DFT results

Crystal & Case & Theory & Distance of the iron atom from its nominal lattice position [angstrom] \\
\hline
cubic aluminum antimonide & Fe$_{Al}$, net charge: -1, number of unpaired electrons: 4 & r²SCAN & 0.01 \\